{"compound": "amorphous InGaZnO4", "system": "In atom (bonded to 5 O; to 4 O without the defect; 3.68 Å from the defect) at interstitial H (charge -1; as a hydroxyl; nearest metals Ga at 2.4 Å, In at 2.6 Å, Ga at 2.7 Å, Zn at 2.8 Å and In at 3.3 Å)", "method": "r2SCAN", "remark": "not checked against measurements; a learned potential made the glass; it may ionize in a larger cell; metals trap two of the electrons, and in HSE06 such forms are almost never as stable as charge +1; without the cell's charged background, about 0.2 eV higher per unit of positive charge; with the core hole its sign may differ", "In 1s binding energy shift without final-state effects, relative to the In average in the defect-free film [eV]": -0.09, "change in the atom's initial-state In 1s binding energy on introducing the defect [eV]": 0.05}